First-principles data

K3TiCl6 in R-3 by DFT-PBEsol -> bulk modulus 17 GPa
ZnGa2Po2Te2 in C2 by PET-MAD-S 1.6 (machine-learned potential) -> bulk modulus 33 GPa